GGA-PBE run on SnGeO4 (Pmn21), +2.25% shear strain between [001] and [100] finished: mean distance to the nearest neighbour = 1.958 Å, shortest distance from Sn to its first shell of neighbours = 2.038 Å, longest distance from Sn to its first shell of neighbours = 2.108 Å
GGA-PBE run on ordered Ba0.5Sr0.5TiO3 (P4/mmm, No. 123), strained +2.25% in shear between [110] and [001] finished: mean distance to the nearest neighbour = 2.150 Å, shortest distance from O to its first shell of neighbours = 1.990 Å, longest distance from O to its first shell of neighbours = 1.993 Å